First-principles data

Q: What does r2SCAN give for AgAu2In2 in Pmmn?
A: The L* value is 85, the colour parameter a* is 2, the b* is 3 and the metric chroma C*_ab is 4.